Computed values

MS0 run on K2NiF4 (I4/mmm) (remark: not the ground state; doubtful: the run may have ended in a false, metastable or unconverged electronic or spin state) finished: theoretical energy gap = 0.0 eV
DFT (LDA) run on Al5Pd3 (Pmmm, no. 47), in the unit cell of Ag3Al5 finished: near-Fermi-level density of states (DOS, window half-width ≈ 0.2 eV) = 0.397 states/eV per atom
DFT (PBEsol) run on CrFe5Si2 (I4/mmm, no. 139), in the unit cell of CrFe5Al2 (remark: doubtful) finished: average nearest-neighbour interatomic distance = 2.398 Å, ⟨dNN⟩ (Si site, 14-fold coordination) = 2.565 Å
DFT (r2SCAN) run on La2NiO6V (R-3, no. 148), under an applied pressure of 1.5 GPa (remark: doubtful: the run may have ended in a false, metastable or unconverged electronic or spin state) finished: near-Fermi-level density of states (DOS, window half-width ≈ 0.2 eV) = 0.469 states/eV per atom, spin polarization near EF = -100 %
DFT (r2SCAN) run on Fe3GeO4 (I-42m, no. 121), under an applied pressure of 3 GPa (remark: not the ground state) finished: net spin moment = 1.5 μ_B/atom
PBEsol+SOC run on AlNp2Rh2 (P4/mbm, no. 127) finished: theoretical energy gap = 0.0 eV
HSE06+D3(BJ) run on C12H12Cl4AuN2 (P-1, no. 2) (remark: doubtful: it includes the strain energy of another functional's geometry) finished: ΔEf = -0.2 eV atom⁻¹
DFT (PBEsol) run on SrZnO2 (P4/mmm) finished: near-Fermi-level density of states (DOS, window half-width ≈ 0.2 eV) = 0.088 states/eV per atom, G_VRH = 58.58 GPa, Hill-averaged Young's modulus = 149.1 GPa, elastic tensor component C11 = 221.5 GPa, elastic tensor component C12 = 145.6 GPa, elastic tensor component C13 = 35.32 GPa
SevenNet-0 (machine-learned potential) run on Ag2FeSnS4 (Fmm2), +2% biaxial strain in the (001) plane, other dimensions held finished: elastic strain energy = 4.932 meV per atom, mean in-plane stress σ∥ (positive = tensile) = 1.661 GPa
SevenNet-l3i5 (machine-learned potential) run on double perovskite Sr2AlTaO6 (Fm-3m) finished: energy per atom referenced to form 1 in space group P4/mmm = -46.51 meV per atom
PET-OMat-S (machine-learned potential) run on Ag2Cu3FeSn6 (P3m1, no. 156) finished: ΔEf = 0.0 eV atom⁻¹
PET-OMAD-S (machine-learned potential) run on In3La3S4Se2 (P1, no. 1) finished: G_VRH = 13.69 GPa, Hill-averaged Young's modulus = 35.33 GPa, Poisson's ratio νH in the Hill approximation = 0.290, speed of sound (longitudinal, polycrystalline) = 2.968 km s⁻¹, isotropic aggregate VS = 1.613 km s⁻¹, θD from the mean sound velocity = 177.4 K
HISS run on BaEuAg2Cu2Ge4 (C222) finished: net spin moment = 0.7 μ_B/atom
SCAN+rVV10 run on H4I4SeTe3Zr4 (R3m, no. 160) finished: hole effective mass mh* harmonically averaged over directions = 0.664 m_0
MACE-MPA-0 (machine-learned potential) run on AgInMgRu (P-42m, no. 111) finished: elastic tensor component C44 = 62.18 GPa, Poisson's ratio νH in the Hill approximation = 0.322, speed of sound (longitudinal, polycrystalline) = 4.342 km s⁻¹, isotropic aggregate VS = 2.225 km s⁻¹, θD from the mean sound velocity = 286.6 K
hybrid DFT (HSE06) run on PbSiGe2 (Amm2), +1.6% uniaxial strain along [100] finished: near-Fermi-level density of states (DOS, window half-width ≈ 0.2 eV) = 0.036 states/eV per atom
rev-vdW-DF2 run on CuMgO2 (I4mm, no. 107) finished: mean atomic volume = 13 Å³ per atom
DFT (LDA) run on Ce2HfO6 (P-3m1, no. 164), uniaxial [0001] strain of -2% finished: hole effective mass mh* harmonically averaged over directions = 1.635 m_0, elastic strain energy = 3.219 meV per atom, uniaxial normal stress (compression negative) = -4.137 GPa
DFT (PBEsol) run on Ca2Ru3O8 (C2/m) (remark: without LO-TO splitting) finished: maximum zone-center phonon frequency (no LO-TO splitting) = 714 cm^-1
DFT (r2SCAN) run on CNNbW (P3m1, no. 156) finished: a = 3.056 Å, c = 10.70 Å, calculated density = 11.62 g/cm^3, average nearest-neighbour interatomic distance = 2.172 Å
optB86b-vdW run on CrPd6Pt (P4/mmm, no. 123) finished: near-Fermi-level density of states (DOS, window half-width ≈ 0.2 eV) = 1.458 states/eV per atom, spin polarization near EF = 37.96 %, largest on-site spin moment = 2.744 μ_B
DFT (PBEsol) run on RuTaW2 (Fm-3m, no. 225), in the unit cell of TaW2Ag finished: near-Fermi-level density of states (DOS, window half-width ≈ 0.2 eV) = 0.891 states/eV per atom
rev-vdW-DF2 run on I3InZn (C2/m, no. 12) finished: energy at which optical absorption first reaches 10 per micrometre = 2.900 eV, optical reflectivity at a wavelength of 589 nm = 22.02 %, refractive index at a wavelength of 589 nm = 2.768, Im(ñ) at 589 nm = 0.000, refractive index at a wavelength of 193 nm = 1.697, Im(ñ) at 193 nm = 1.376
optB88-vdW run on BrI3La2O4Y2 (I4mm, no. 107) finished: ΔEf = -3.2 eV atom⁻¹